First-principles data

We ran r2SCAN meta-GGA on Ge (Fd-3m) with Ga on 0.463% of the Ge sites (2.0×10²⁰ cm⁻³) (periodic array of neutral dopants, at the undoped r2SCAN lattice, no spin-orbit coupling, conduction band edge taken at L) (remark: not checked against measurements) and found that its doped-to-undoped band velocity ratio at the Fermi surface, corrected for supercell band folding is 1, its Bloch spectral weight of the unfolded band at the Fermi level EF is 97 %, its site-projected band weight on Ga (Fermi surface) is 1.0 % and its band weight on replaced host atom (undoped, at FS) is 0.5 %.

When SnO2 (P42/mnm) with F on 3.12% of the O sites (1.7×10²¹ cm⁻³) (periodic array of neutral dopants, at the undoped r2SCAN lattice, no spin-orbit coupling) is calculated with r2SCAN meta-GGA (remark: not checked against measurements), the doped-to-undoped band velocity ratio at the Fermi surface, corrected for supercell band folding is 0.99, the Bloch spectral weight of the unfolded band at the Fermi level EF is 98 %, the site-projected band weight on F (Fermi surface) is 1.1 % and the band weight on replaced host atom (undoped, at FS) is 1.5 %.

We ran LAK on r²SCAN geometries on GaN (space group P63mc) with 1.39% Sn occupancy of the Ga sites (6.1×10²⁰ Sn atoms per cm³) (neutral dopants in a periodic supercell, undoped r2SCAN lattice parameters, without SOC) (remark: not checked against measurements) and found that its doped-to-undoped band velocity ratio at the Fermi surface, corrected for supercell band folding is 0.95, its Bloch spectral weight of the unfolded band at the Fermi level EF is 87 %, its site-projected band weight on Sn (Fermi surface) is 5.1 % and its band weight on replaced host atom (undoped, at FS) is 0.5 %.

We ran LAK on r²SCAN geometries on crystalline silicon (Fd-3m) with 2.3×10²⁰ cm⁻³ of germanium impurities occupying 0.463% of the lattice sites (neutral dopants in a periodic supercell, undoped r2SCAN lattice parameters, without SOC) (remark: not checked against measurements; the relaxation didn't fully converge) and found that its v_doped/v_undoped (conduction band velocity, supercell folding corrected, at the filling level for one electron per dopant) is 1, its spectral weight of the unfolded conduction band at the level corresponding to one electron per dopant is 100 %, its germanium admixture in the conduction band at the level reached if each dopant gave one electron is 0.6 % and its site-projected conduction-band weight (replaced atom, before doping, at the level reached with one electron per dopant) is 0.5 %.

When 2H-MoS2 (space group P63/mmc) doped with 2.3×10²¹ cm⁻³ rhenium occupying 12.5% of the molybdenum sites (layered bulk, neutral dopants in a periodic supercell, undoped r2SCAN+rVV10 lattice parameters, without SOC) is calculated with TASK on r²SCAN+rVV10 geometries (remark: not checked against measurements), the doped-to-undoped band velocity ratio at the Fermi surface, corrected for supercell band folding is 1.12, the Bloch spectral weight of the unfolded band at the Fermi level EF is 84 %, the site-projected band weight on Re (Fermi surface) is 15 % and the band weight on replaced host atom (undoped, at FS) is 8.8 %.

When 4H-SiC (space group P6₃mc) with 1.56% of the C atoms replaced by Ga (7.6×10²⁰ cm⁻³) (periodic neutral impurity centers of 3m symmetry, hexagonal site with a first shell of 4 Si, pristine r2SCAN lattice vectors, non-SOC calculation) is calculated with r2SCAN meta-GGA (remark: not checked against measurements; another form is close in energy, and other methods may prefer it), the band velocity relative to the undoped band's (corrected for the array's band folding, valence band, at the level that one hole per dopant would reach) is 0.93, the retained unfolding weight (valence band, at the level for 1 hole per dopant) is 78 %, the share of the band on Ga (valence band, at the level that one hole per dopant would reach) is 0.7 % and the share of the band on the replaced atom before doping (valence band, at the level that one hole per dopant would reach) is 1.2 %.

We ran LAK on r²SCAN geometries on Si3Ge in the P-4m2 structure with 3.12% substitution of Ge by P (dopant density 3.8×10²⁰ cm⁻³) (neutral dopants arranged periodically in an ordered alloy, fixed undoped r2SCAN cell, without spin-orbit interaction) (remark: not checked against measurements) and found that its doped-to-undoped band velocity ratio at the Fermi surface, corrected for supercell band folding is 0.98, its Bloch spectral weight of the unfolded band at the Fermi level EF is 90 %, its site-projected band weight on P (Fermi surface) is 5.3 % and its band weight on replaced host atom (undoped, at FS) is 1.3 %.

When GaAs (space group F-43m) doped with 3.4×10²⁰ cm⁻³ Ge occupying 1.56% of the As sublattice (neutral dopants in a periodic supercell, undoped r2SCAN lattice parameters, without SOC) is calculated with TASK on r²SCAN geometries (remark: not checked against measurements), the doped-to-undoped band velocity ratio at the Fermi surface, corrected for supercell band folding is 0.96, the Bloch spectral weight of the unfolded band at the Fermi level EF is 87 %, the site-projected band weight on Ge (Fermi surface) is 5.7 % and the band weight on replaced host atom (undoped, at FS) is 1.2 %.

We ran TASK on r²SCAN geometries on Ge (Fd-3m) with In on 1.85% of the Ge sites (8.1×10²⁰ cm⁻³) (periodic array of neutral dopants, at the undoped r2SCAN lattice, no spin-orbit coupling, conduction band edge taken at L) (remark: not checked against measurements) and found that its doped-to-undoped band velocity ratio at the Fermi surface, corrected for supercell band folding is 0.99, its Bloch spectral weight of the unfolded band at the Fermi level EF is 85 %, its site-projected band weight on In (Fermi surface) is 6.3 % and its band weight on replaced host atom (undoped, at FS) is 1.9 %.

When P42/mnm SnO2 with [S_O] = 1.1×10²¹ cm⁻³ (2.08% of O sites) (periodic array of neutral dopants, at the undoped r2SCAN lattice, site symmetry m, no spin-orbit coupling) is calculated with r2SCAN meta-GGA (remark: not checked against measurements; another form is close in energy, and other methods may prefer it), the v_doped/v_undoped (conduction band velocity, supercell folding corrected, at the filling level for one electron per dopant) is 1, the spectral weight of the unfolded conduction band at the level corresponding to one electron per dopant is 96 %, the sulfur admixture in the conduction band at the level reached if each dopant gave one electron is 1.7 % and the site-projected conduction-band weight (replaced atom, before doping, at the level reached with one electron per dopant) is 1.0 %.

We ran TASK on r²SCAN geometries on In2O3 (Ia-3) with W on 6.25% of the In sites (1.9×10²¹ cm⁻³) (periodic array of neutral dopants, site beside 6 O, at the undoped r2SCAN lattice, site symmetry 2, no spin-orbit coupling) (remark: not checked against measurements; another form is close in energy, and other methods may prefer it; the mass is rough, as the band is strongly mixed) and found that its doped-to-undoped band velocity ratio at the Fermi surface, corrected for supercell band folding is 0.85.

When GaAs (space group F-43m) doped with 6.9×10²⁰ cm⁻³ Zn occupying 3.12% of the Ga sublattice (neutral dopants in a periodic supercell, undoped r2SCAN lattice parameters, without SOC) is calculated with TASK on r²SCAN geometries (remark: not checked against measurements), the doped-to-undoped band velocity ratio at the Fermi surface, corrected for supercell band folding is 0.99, the Bloch spectral weight of the unfolded band at the Fermi level EF is 95 %, the site-projected band weight on Zn (Fermi surface) is 2.4 % and the band weight on replaced host atom (undoped, at FS) is 0.8 %.

When Si (Fd-3m) with B on 1.85% of the Si sites (9.2×10²⁰ cm⁻³) (periodic array of neutral dopants, at the undoped r2SCAN lattice, no spin-orbit coupling) is calculated with TASK on r²SCAN geometries (remark: not checked against measurements), the doped-to-undoped band velocity ratio at the Fermi surface, corrected for supercell band folding is 1, the Bloch spectral weight of the unfolded band at the Fermi level EF is 99 %, the site-projected band weight on B (Fermi surface) is 2.6 % and the band weight on replaced host atom (undoped, at FS) is 1.9 %.

We ran LAK on r²SCAN geometries on Si3Ge (P-4m2) with Ga on 1.04% of the Si sites (3.8×10²⁰ cm⁻³) (ordered alloy, periodic array of neutral dopants, site beside 2 Si and 2 Ge, at the undoped r2SCAN lattice, site symmetry mm2, no spin-orbit coupling) (remark: not checked against measurements; another form is close in energy, and other methods may prefer it) and found that its doped-to-undoped band velocity ratio at the Fermi surface, corrected for supercell band folding is 0.96, its Bloch spectral weight of the unfolded band at the Fermi level EF is 88 %, its site-projected band weight on Ga (Fermi surface) is 4.4 % and its band weight on replaced host atom (undoped, at FS) is 0.7 %.

We ran HSE06 on r²SCAN geometries on SiGe (space group F-43m) doped with 7.3×10²⁰ cm⁻³ P occupying 3.12% of the Ge sublattice (neutral dopants arranged periodically in an ordered alloy, fixed undoped r2SCAN cell, without spin-orbit interaction) (remark: not checked against measurements) and found that its doped-to-undoped band velocity ratio at the Fermi surface, corrected for supercell band folding is 0.97, its Bloch spectral weight of the unfolded band at the Fermi level EF is 89 %, its site-projected band weight on P (Fermi surface) is 5.2 % and its band weight on replaced host atom (undoped, at FS) is 1.7 %.

When Ia-3 In2O3 containing 1.9×10²¹ Cl atoms/cm³ in place of 4.17% of the O atoms (neutral dopants in a periodic supercell, undoped r2SCAN lattice parameters, without SOC) is calculated with r2SCAN meta-GGA (remark: not checked against measurements), the doped-to-undoped band velocity ratio at the Fermi surface, corrected for supercell band folding is 0.99, the Bloch spectral weight of the unfolded band at the Fermi level EF is 96 %, the site-projected band weight on Cl (Fermi surface) is 1.8 % and the band weight on replaced host atom (undoped, at FS) is 1.9 %.

When Al-doped InAs (F-43m, 6.25% of In sites substituted, 1.1×10²¹ cm⁻³) (neutral dopants in a periodic supercell, lattice constants fixed at the undoped r2SCAN+rVV10 values, without SOC) is calculated with HSE06 on r²SCAN geometries (remark: not checked against measurements), the v_doped/v_undoped (conduction band velocity, supercell folding corrected, at the filling level for one electron per dopant) is 0.99, the spectral weight of the unfolded conduction band at the level corresponding to one electron per dopant is 98 %, the aluminum admixture in the conduction band at the level reached if each dopant gave one electron is 1.7 % and the site-projected conduction-band weight (replaced atom, before doping, at the level reached with one electron per dopant) is 3.3 %.

When GaN (P63mc) with O on 2.08% of the N sites (9.2×10²⁰ cm⁻³) (periodic array of neutral dopants, at the undoped r2SCAN lattice, no spin-orbit coupling) is calculated with HSE06 on r²SCAN geometries (remark: not checked against measurements), the doped-to-undoped band velocity ratio at the Fermi surface, corrected for supercell band folding is 1, the Bloch spectral weight of the unfolded band at the Fermi level EF is 88 %, the site-projected band weight on O (Fermi surface) is 3.3 % and the band weight on replaced host atom (undoped, at FS) is 1.4 %.

When β-Ga2O3 (C2/m) with 2.78% H occupancy of the O sublattice (N_H = 1.6×10²¹ cm⁻³) (neutral dopant in a periodic supercell, site coordinated by 3 Ga (1 tetrahedral), undoped r2SCAN lattice parameters, Cs site symmetry, without SOC) is calculated with r2SCAN meta-GGA (remark: not checked against measurements; another form is close in energy, and other methods may prefer it), the doped-to-undoped band velocity ratio at the Fermi surface, corrected for supercell band folding is 0.78, the Bloch spectral weight of the unfolded band at the Fermi level EF is 74 %, the site-projected band weight on H (Fermi surface) is 0.7 % and the band weight on replaced host atom (undoped, at FS) is 1.5 %.

We ran LAK on r²SCAN geometries on R3m InGaZnO4 with 25% of the Zn atoms replaced by Sc (3.1×10²¹ cm⁻³) (Ga/Zn layer-ordered crystal, periodic neutral dopants, pristine r2SCAN cell, no SOC) (remark: not checked against measurements) and found that its doped-to-undoped band velocity ratio at the Fermi surface, corrected for supercell band folding is 1, its Bloch spectral weight of the unfolded band at the Fermi level EF is 97 %, its site-projected band weight on Sc (Fermi surface) is 1.4 % and its band weight on replaced host atom (undoped, at FS) is 2.0 %.

We ran TASK on r²SCAN geometries on crystalline germanium (Fd-3m) with 2.0×10²⁰ cm⁻³ of nitrogen impurities occupying 0.463% of the lattice sites (neutral dopants on a regular lattice, r2SCAN cell of the dopant-free crystal, SOC off, L valley used for the CBM) (remark: not checked against measurements) and found that its v_doped/v_undoped (conduction band velocity, supercell folding corrected, at the filling level for one electron per dopant) is 0.78, its spectral weight of the unfolded conduction band at the level corresponding to one electron per dopant is 77 %, its nitrogen admixture in the conduction band at the level reached if each dopant gave one electron is 2.0 % and its site-projected conduction-band weight (replaced atom, before doping, at the level reached with one electron per dopant) is 0.5 %.

When GaAs (F-43m) with Ge on 6.25% of the As sites (1.4×10²¹ cm⁻³) (periodic array of neutral dopants, at the undoped r2SCAN lattice, no spin-orbit coupling) is calculated with TASK on r²SCAN geometries (remark: not checked against measurements), the doped-to-undoped band velocity ratio at the Fermi surface, corrected for supercell band folding is 1.03, the Bloch spectral weight of the unfolded band at the Fermi level EF is 77 %, the site-projected band weight on Ge (Fermi surface) is 13 % and the band weight on replaced host atom (undoped, at FS) is 4.5 %.

We ran HSE06 on r²SCAN geometries on B-doped Si3Ge (P-4m2, 3.12% of Ge sites substituted, 3.8×10²⁰ cm⁻³) (neutral dopants arranged periodically in an ordered alloy, fixed undoped r2SCAN cell, without spin-orbit interaction) (remark: not checked against measurements) and found that its doped-to-undoped band velocity ratio at the Fermi surface, corrected for supercell band folding is 1, its Bloch spectral weight of the unfolded band at the Fermi level EF is 99 %, its site-projected band weight on B (Fermi surface) is 1.0 % and its band weight on replaced host atom (undoped, at FS) is 1.1 %.

We ran LAK on r²SCAN geometries on P42/mnm SnO2 with [Hf_Sn] = 1.7×10²¹ cm⁻³ (6.25% of Sn sites) (neutral dopants in a periodic supercell, undoped r2SCAN lattice parameters, without SOC) (remark: not checked against measurements) and found that its v_doped/v_undoped (conduction band velocity, supercell folding corrected, at the filling level for one electron per dopant) is 0.98, its spectral weight of the unfolded conduction band at the level corresponding to one electron per dopant is 94 %, its hafnium admixture in the conduction band at the level reached if each dopant gave one electron is 0.8 % and its site-projected conduction-band weight (replaced atom, before doping, at the level reached with one electron per dopant) is 3.4 %.